Simulation summary

Formula & System & Theory & Remark & Result \\
\hline
the aqueous cleavage of the Si-N bond of Si(NH2)3-NH2 (a cluster model of silicon nitride) by water (helped by HF) & 3 further explicit waters, etchant at 1 mol/L, associative path & PBE0-D3(BJ)/SMD//B3LYP-D4 & this method missed its lab check & Gibbs energy of the reactant complex relative to the separated reactants (25 °C) -8.1 kJ/mol; Gibbs energy of the first transition state relative to the separated reactants (Si-O forms, 25 °C) 22.6 kJ/mol; Gibbs energy of the first intermediate relative to the separated reactants (adduct, 25 °C) -10.8 kJ/mol; Gibbs energy of the second intermediate relative to the separated reactants (adduct, 25 °C) -7.2 kJ/mol; Gibbs energy of the second transition state relative to the separated reactants (2 H transfers, 25 °C) 1.6 kJ/mol; Gibbs energy of the third intermediate relative to the separated reactants (adduct, 25 °C) -12.6 kJ/mol \\
Si27C18O45H54 model of organosilicate glass (SiCOH) with a methyl-to-silicon ratio of 2:3 & reaction Si-O + HCl → Si-Cl + H-O of one molecule with one Si-O bond, one typical bond, r = 1.62 Å, θ(Si–O–Si) = 150°, nearest neighbors of attacked Si: 3 O and 1 C, of leaving O: 2 Si & transition-state theory on r2SCAN+rVV10 & not checked against measurements; the glass is a bond-switching model; rough, as the saddle's unstable mode wasn't resolved; no tunnelling or back reaction & log10 of the prefactor in s⁻¹ (including the zero-point term, 900 °C) 11.5 \\